According to PBEsol, Ti₂YN₃ in P3̄m1, trigonal has a volume of 10.7 Å³/atom. At the HSE12 level, Au6BSn2 in Fm-3m shows a volume of 18.3 Å³/atom.